Calculated properties

r2SCAN on r2SCAN+rVV10 geometries predicts that a surface C atom (bonded to 3 H, and to F of the adsorbate; 1.4 Å below the adsorbate-free surface's top heavy atom) beside reacted XeF2 (split into Xe (with no bond to the surface), CH3F (with CH3 from the slab, with no bond to the surface) and F (on Si)) on amorphous SiO2 with a surface Si-CH3 density of 4.1 nm⁻² (adsorption density 0.69 nm⁻²) (remark: one small patch, and a learned potential made the glass; other products may be lower) has a Bader atomic charge q(C) in the electronic ground state of 0.51 e and a Bader atomic charge q(C) in the core-hole final state, hole charge counted of -0.46 e.
r2SCAN on r2SCAN+rVV10 geometries gives a C atom (bonded to 3 H and Al, and to Ti of the surface; one of 2 alike) of intact adsorbed AlMe3 on clean TiN(100) surface (adsorption density 0.86 nm⁻²) (remark: the hole is probably overscreened in this small cell) a Bader atomic charge q(C) in the core-hole final state, hole charge counted of -1.40 e and a gain in QTAIM electron population of the adsorbate due to the core hole (exaggerates the charge transfer) of 0.35.
r2SCAN on r2SCAN+rVV10 geometries predicts that a C atom (bonded to 3 H and Al; one of 2 alike) of intact adsorbed AlMe2(OiPr) on Si(100)-(2×1) with one OH and one H coadsorbed on each dimer in a non-alternating arrangement along the row (adsorption density 0.85 nm⁻²) has a Bader atomic charge q(C) in the electronic ground state of -0.67 e, a Bader atomic charge q(C) in the core-hole final state, hole charge counted of -1.36 e, a gain in QTAIM electron population of the adsorbate due to the core hole (exaggerates the charge transfer) of 0.09 and a peak-to-peak variation of the initial-state carbon 1s shift among like atoms of 0.12 eV.
r2SCAN on r2SCAN+rVV10 geometries gives a C atom (bonded to 3 H and B; C-B 1.62 Å; one of 2 alike) of intact adsorbed BMe3 on amorphous Al2O3 with 7.2 OH per nm² (coverage 0.90 per nm²) (remark: one small patch, and a learned potential made the glass; the surface is metastable, as it has a lower form) a Bader atomic charge q(C) in the electronic ground state of -0.57 e, a Bader atomic charge q(C) in the core-hole final state, hole charge counted of -1.31 e, a gain in QTAIM electron population of the adsorbate due to the core hole (exaggerates the charge transfer) of 0.09 and a peak-to-peak variation of the initial-state carbon 1s shift among like atoms of 0.07 eV.
r2SCAN on r2SCAN+rVV10 geometries predicts that a C atom (bonded to H, 2 C and Ru; one of 2 alike) of intact adsorbed RuCp2 on adsorbate-free Mo(110) (adsorption density 0.89 nm⁻²) (remark: partly dissociated, with a bond stretched by over 18%) has a Bader atomic charge q(C) in the electronic ground state of -0.14 e, a Bader atomic charge q(C) in the core-hole final state, hole charge counted of -1.23 e and a gain in QTAIM electron population of the adsorbate due to the core hole (exaggerates the charge transfer) of 0.85.
r2SCAN on r2SCAN+rVV10 geometries gives a C atom (in CH3S; bonded to 3 H and S) of reacted MeSH (split into CH3S (on Ru) and H (on Ru)) on adsorbate-free Ru(0001) (adsorption density 0.99 nm⁻²) (remark: other products may be lower) a Bader atomic charge q(C) in the electronic ground state of -0.12 e, a Bader atomic charge q(C) in the core-hole final state, hole charge counted of -1.11 e and a gain in QTAIM electron population of the adsorbate due to the core hole (exaggerates the charge transfer) of 0.70.
r2SCAN on r2SCAN+rVV10 geometries gives a C atom (bonded to 3 H and Al) of intact adsorbed AlMeCl2 on clean RuAl(110) surface (adsorption density 1.00 nm⁻²) (remark: at best metastable, as a reacted form is lower) a Bader atomic charge q(C) in the electronic ground state of -0.71 e, a Bader atomic charge q(C) in the core-hole final state, hole charge counted of -1.38 e and a gain in QTAIM electron population of the adsorbate due to the core hole (exaggerates the charge transfer) of 0.58.
r2SCAN on r2SCAN+rVV10 geometries gives a C atom (bonded to 3 F, and to Si of the surface) of intact adsorbed CF3 on bare CoSi2(111), ending in a Si-Co-Si trilayer (coverage 0.91 per nm²) (remark: at best metastable, as a reacted form is lower) a Bader atomic charge q(C) in the electronic ground state of 1.30 e, a Bader atomic charge q(C) in the core-hole final state, hole charge counted of 0.71 e and a gain in QTAIM electron population of the adsorbate due to the core hole (exaggerates the charge transfer) of 0.42.
r2SCAN on r2SCAN+rVV10 geometries gives a C atom (bonded to 3 H and Pt; C-Pt 2.05 Å) of intact adsorbed Pt(MeCp)Me3 on adsorbate-free Ir(111) (adsorption density 0.98 nm⁻²) (remark: a charge-transfer final state, so the main line may lie higher) a Bader atomic charge q(C) in the core-hole final state, hole charge counted of -1.07 e and a gain in QTAIM electron population of the adsorbate due to the core hole (exaggerates the charge transfer) of 0.79.
r2SCAN on r2SCAN+rVV10 geometries gives a C atom (in C2H3O2; bonded to 2 O and C) of reacted acetic acid (split into C2H3O2 (on Hf) and H (on O)) on hydroxylated (-111) facet of m-HfO2 bearing 2.3 terminal and 2.3 bridging OH groups plus 2.3 adsorbed H2O per nm² (adsorption density 0.76 nm⁻²) (remark: other products may be lower; less sure, as electrons probably drifted into a level that the hole pulls down) a Bader atomic charge q(C) in the core-hole final state, hole charge counted of 0.47 e and a gain in QTAIM electron population of the adsorbate due to the core hole (exaggerates the charge transfer) of 0.23.
r2SCAN on r2SCAN+rVV10 geometries gives a C atom (bonded to O and 2 C; one of 2 alike) of intact adsorbed acetylacetone (enol) on bare GaAs(110) (coverage 0.74 per nm²) (remark: less sure, as electrons probably drifted into a level that the hole pulls down) a Bader atomic charge q(C) in the core-hole final state, hole charge counted of -0.50 e and a gain in QTAIM electron population of the adsorbate due to the core hole (exaggerates the charge transfer) of 0.63.
r2SCAN gives the complex formed by boron substituting for silicon and interstitial oxygen (B_Si–O_i) in 4H-SiC (4H polytype, charge -1, on the Si site with 4 C at 1.89 to 1.90 Å, atom: C with 1 O at 1.42 Å and 3 Si at 1.85 to 1.86 Å, 1.4 Å from the defect) a ground-state q_Bader(C) of -1.52 e and a change in C Bader charge relative to the perfect crystal of 1.21 e.
r2SCAN on r2SCAN+rVV10 geometries predicts that a C atom (in C2H5O; bonded to 3 H and C) of reacted Si(OEt)4 (split into C6H15O3Si (on W) and C2H5O (on W)) on adsorbate-free W(110) (adsorption density 0.88 nm⁻²) (remark: other products may be lower) has a Bader atomic charge q(C) in the electronic ground state of -0.01 e, a Bader atomic charge q(C) in the core-hole final state, hole charge counted of -1.10 e and a gain in QTAIM electron population of the adsorbate due to the core hole (exaggerates the charge transfer) of 0.48.
r2SCAN on r2SCAN+rVV10 geometries predicts that a C atom (in C8H8O2Ru; bonded to H, 2 C and Ru; C-C 1.43 to 1.51 Å, C-Ru 2.23 Å; one of 2 alike) of the adsorbed product of the step Ru(chd)(CO)3 → Ru(chd)(CO)2* + CO (chd = 1,3-cyclohexadiene) on β-Si3N4(0001) with 6.0 NH2 and 6.0 NH per nm² (coverage 0.67 per nm²) (remark: the product may have lower forms) has a Bader atomic charge q(C) in the electronic ground state of -0.16 e, a Bader atomic charge q(C) in the core-hole final state, hole charge counted of -1.17 e and a gain in QTAIM electron population of the adsorbate due to the core hole (exaggerates the charge transfer) of 0.12.
r2SCAN on r2SCAN+rVV10 geometries predicts that a C atom (bonded to 3 H and N; one of 8 alike) of gaseous tetrakis(dimethylamino)germane (Ge(NMe2)4) (isolated molecule) has a Bader atomic charge q(C) in the electronic ground state of 0.40 e and a Bader atomic charge q(C) in the core-hole final state, hole charge counted of -0.76 e.
r2SCAN on r2SCAN+rVV10 geometries gives a C atom (bonded to O and 2 C) of intact adsorbed acetylacetone (enol) on bare monoclinic ZrO2(-111) (coverage 0.75 per nm²) (remark: at best metastable, as a reacted form is lower) a Bader atomic charge q(C) in the electronic ground state of 0.54 e, a Bader atomic charge q(C) in the core-hole final state, hole charge counted of -0.52 e and a gain in QTAIM electron population of the adsorbate due to the core hole (exaggerates the charge transfer) of 0.23.
r2SCAN on r2SCAN+rVV10 geometries predicts that a C atom (bonded to H, 2 C and Hf; one of 5 alike) of intact adsorbed HfCp(NMe2)3 on clean amorphous InGaZnO4 (adsorption density 0.86 nm⁻²) (remark: one small patch, and a learned potential made the glass) has a Bader atomic charge q(C) in the electronic ground state of -0.23 e, a Bader atomic charge q(C) in the core-hole final state, hole charge counted of -1.26 e and a gain in QTAIM electron population of the adsorbate due to the core hole (exaggerates the charge transfer) of 0.15.